DFT results

## the 180° domain wall on (10-10) in R3c LiTaO3, the X wall, at -1% biaxial strain across the polar axis
HSE06 on r2SCAN+rVV10 geometries results
remark: not checked against measurements; the cell's two walls differ
domain-wall migration barrier per unit area: 13.3 mJ/m²